According to DD-PBE0 on HSE06 geometries, a substitutional Cd impurity at the In site in bixbyite In2O3 (charge 0, spin 1/2, on the In site with 6 O at a mean 2.19 Å, about C2 symmetry, nucleus: In with 6 O at 2.13 to 2.23 Å, 2.22 Å from the atom with the most spin, mean of 2 alike) (remark: the isotropic part lacks core polarization) has an isotropic ¹¹⁵In hyperfine coupling a of -62.4 MHz and an axial ¹¹⁵In hyperfine coupling b (A∥ = a + 2b) of 0.66 MHz.